Simulation summary

| Crystal | Symmetry | Case | Method | Result |
|---|---|---|---|---|
| TlTaSe3 | Pnma | (001) surface, 14.7 Å film | HISS | ionization potential (IP) 5.78 eV |
| super-Cmcm indium monoantimonide | - | indium-site molybdenum (site 1 of 2), 1 in 12 | PET-OMat-S (machine-learned potential) | ΔE_sub 2.23 eV |
| chalcopyrite copper thiogallate | - | sulfur-site carbon, 1 in 16 | LDA | net magnetic moment of the simulation cell (spin only) 0.050 Bohr magnetons; highest spin magnetic moment among all atomic sites 0.022 Bohr magnetons |
| MgCd3TeSe3 | No. 160 | - | r²SCAN | mean atomic volume 29.8 Å3/atom |